LiCuSc2Se4 (100) (space group P2_1/m, No. 11) by r2SCAN -> specific surface energy 0.50 J/m2
Zn15PdTe15 (010) (space group Pmn2_1, No. 31) by the study of adsorption in HSE06 (starting from r2SCAN's structures) -> oxygen adsorption energy calculated with the HSE06 hybrid functional 2.04 eV, sulfur adsorption energy calculated with the HSE06 hybrid functional 0.41 eV, HSE06 adsorption energy difference ΔE_O* − ΔE_S* 1.63 eV
CsSi21As3 (space group Pm, No. 6) by r2SCAN -> average volume per atom 23.3 Å3/atom
Gd4NiHf2O12 (space group P1, No. 1) by HSE06 -> calculated E_g (direct) 1.55 eV
SrSnSe2 (space group P2_1/c, No. 14) by r2SCAN+rVV10 -> formation energy -1.42 eV per atom
In4SiS8 (space group F-43m, No. 216) by r2SCAN -> average volume per atom 22.4 Å3/atom
VCrC2 (space group R-3m, No. 166) by r2SCAN -> density 5.93 g cm⁻³, formation energy ΔE_cp relative to the most competing phases 92 meV per atom, E_coh per atom 6.05 eV per atom, D(E_F) 0.30 per eV per atom
Ni3Pt6InSn2Sb6 (space group Cmcm) by r2SCAN -> formation energy -0.46 eV per atom
GeSbSe2Br (space group R-3m, No. 166) by HSE06 -> calculated bandgap energy 0.94 eV
Co5As2 (space group P63cm) by r2SCAN -> average volume per atom 11.6 Å3/atom
PbMo2O8 (space group I-4, No. 82) by r2SCAN+U -> average volume per atom 12.9 Å3/atom
W8Fe2Al (space group P4/nmm, No. 129) by r2SCAN (remark: the magnetic order is undecided) -> max. atomic moment 2.71 Bohr magnetons, spontaneous magnetization 0.31 T, abs(P(E_F)) 17 %, energy advantage of parallel spin alignment over the best alternative arrangement 0.0 meV per magnetic atom
Mg2V2O7 (space group C2/c, No. 15) by r2SCAN -> density 2.98 g cm⁻³, formation energy ΔE_cp relative to the most competing phases 9 meV per atom, E_coh per atom 5.74 eV per atom; vs experimental value: Mg2V2O7 (triclinic, P-1): density 3.1 g/cm³ (observed density)
WIrPt2 (001) (space group I-4m2, No. 119) by r2SCAN -> specific surface energy 2.26 J/m2
LiInO2 (space group R-3m, No. 166) by r2SCAN+rVV10 -> density 5.93 g cm⁻³, E_coh per atom 4.47 eV per atom
LiBaP (space group P6_3/mmc, No. 194) by r2SCAN -> density 3.77 g cm⁻³, formation energy ΔE_cp relative to the most competing phases -39 meV per atom, E_coh per atom 3.44 eV per atom